* InGaZnO4 in a low-density amorphous state at 5.53 g/cm³, O atom (bonded to 3 In and 1 Zn; 2.67 Å from the defect) at an O vacancy holding two H (charge +2; as one H on metal and a hydroxyl; the missing O was bonded to 3 In and 1 Ga; nearest metals Ga at 1.9 Å, In at 2.3 Å, In at 2.4 Å, In at 2.6 Å and In at 3.5 Å): r²SCAN (remark: such values missed their lab check; a learned potential made the glass; includes a lasting rearrangement of the glass) NQCC C_Q for ¹⁷O 3.52 MHz, quadrupolar asymmetry parameter ηQ 0.33